Computed values

The band of the As-H stretch of AsH2 bonded to Si (2 modes per cell) at the reacting site after the step AsH3(g) → AsH2* + H* (at the two atoms of one dimer (bare Si and bare Si)) on clean Si(001)-2×1 (2.4 nm² cell) was studied in r²SCAN+rVV10 (remark: the product may have lower forms), where its ν̃_harm of the band's lowest-wavenumber component equals 2114 cm^-1 and its highest harmonic frequency in the band equals 2145 cm^-1.
Within r²SCAN on r²SCAN+rVV10 geometries, an isolated slab with 2 metal-atom layers built from bulk ferroelectric Pca21 ZrO₂ in the (001) orientation (polar axis c, with 1 × (OH⁻ added on the positive face and H⁺ added on the negative face) per 27 Å² cell) (remark: not checked against measurements; it may have no barrier to the lower form; sensitive to the arrangement of H; only metastable) is found to have an E_vac(P+ face) − E_vac(P− face) of 0.28 eV.
CH₃CH₂I on (CH₃)₃CN-precovered Mo(110) (2.9 (CH₃)₃CN/nm²) (1.75 nm² cell) was studied in rev-vdW-DF2 (remark: this method missed its lab check on clean surfaces), where its E_ads (negative if bound) equals -0.98 eV.
Within PBE0-D3(BJ)/SMD//B3LYP-D4, the cleavage of the Si(OH)₂-Si backbond by OH⁻ in water on an edge of the H-capped Si10 cage model of Si(100) (3 further explicit waters, etchant at 1 mol/L, associative path) (remark: this method missed its lab check) is found to have a Gibbs free energy of association of the separated reactants into the reactant complex at 25 °C of -25.3 kJ/mol, a G_rel of the 1st TS (forming Si–O bond, 25 °C, zero at separated reactants) of 41.7 kJ/mol, a ΔG(INT1, adduct) at 25 °C relative to separated reactants of 9.4 kJ/mol, a Gibbs free energy of the second intermediate (bond cleaved, new group on the central atom) relative to the separated reactants at 25 °C of -34.3 kJ/mol, a Gibbs energy ΔG of transition state 3 (hydrogen transfer step) with respect to infinitely separated reactants at 25 °C of -21.5 kJ/mol and a Gibbs energy ΔG of the post-reactive complex relative to the reactants at infinite separation (25 °C) of -87.6 kJ/mol.